Simulation summary

[MACE-MPA-0 (machine-learned potential)] rock-salt BaO [Fm-3m, #225]: heat of formation = -2.59 eV atom⁻¹ [experiment: formation enthalpy -2.84 eV/atom (298.15 K)]
[DFT (PBE)] cubic Ca6N2SbAs [Fm-3m, #225]: heat of formation = -1.09 eV atom⁻¹
[DFT (PBE)] orthorhombic TiNbGe4 [F222, #22]: heat of formation = -0.38 eV atom⁻¹
[r2SCAN meta-GGA] WTiO4 [Pmma]: heat of formation = -2.58 eV atom⁻¹
[DFT-LDA] trigonal ordered Cd0.25Zn0.75S0.5Se0.5 [P3m1, #156]: heat of formation = -0.70 eV atom⁻¹
[RPBE] tetragonal W2Ni [I4/mmm, #139]: heat of formation = 0.28 eV atom⁻¹
[DFT (PBE)] monoclinic Cd9ZnHg2S12 [Cm, #8] (remark: doubtful: it includes the strain energy of another functional's geometry): heat of formation = -0.59 eV atom⁻¹
[SCAN] W3Se5S, free-standing 2D crystal: heat of formation = -0.56 eV atom⁻¹
[DFT (PBE)] rhombohedral GaAlO3 [R32, #155]: heat of formation = -2.40 eV atom⁻¹
[r2SCAN meta-GGA] monoclinic Pb3HfZrTiO9 [Cm, #8] (remark: doubtful: it includes the strain energy of another functional's geometry): heat of formation = -2.65 eV atom⁻¹
[DFT (PBEsol)] GaAl3As3Sb [Cm] (remark: doubtful: it includes the strain energy of another functional's geometry): heat of formation = -0.32 eV atom⁻¹
[DFT (PBE)] rhombohedral ordered Cd0.5Hg0.5S0.5Se0.5 [R3m, #160]: heat of formation = -0.39 eV atom⁻¹
[r2SCAN meta-GGA] tetragonal ordered Mg0.5Zn0.5F2 [I41md, #109]: heat of formation = -3.21 eV atom⁻¹
[PW91] hexagonal Sr2H3NO6 [P-62m, #189]: heat of formation = -1.69 eV atom⁻¹
[PBE+D3(BJ)] ZnO (remark: doubtful: it includes the strain energy of another functional's geometry): heat of formation = -1.43 eV atom⁻¹ [experiment: formation enthalpy -348.3 kJ/mol (zincite, 298 K)]
[DFT (PBEsol)] rhombohedral Zn3Al2S6 [R3, #146]: heat of formation = -0.94 eV atom⁻¹